DFT results

formula  case  method  remark  infrared intensity (per cell, field normal to the surface) [km/mol]
α-cristobalite SiO2(101) with 4.9 single silanols per nm²  band of the O-H stretch of hydrogen-bonded OH bonded to Si (the higher in wavenumber of 2 such; one mode per cell) at the reacting site after the step O-H* + SiMe3(OEt) → O-SiMe2(OEt)* + CH4, 1.6 nm² cell  GGA-PBEsol  not checked against measurements; the product may have lower forms  210
clean Si(001)-2×1  band of the antisymmetric Ge-H stretch of GeH2 bonded to Ge (mixed with the antisymmetric Ge-H stretch of GeH2 bonded to two Ge; one mode per cell) at the reacting site after the step Ge2H6(g) → Ge2H5* + H* (at the two atoms of one dimer (bare Ge and bare Ge)), 2.4 nm² cell  rev-vdW-DF2  not checked against measurements; the product may have lower forms  62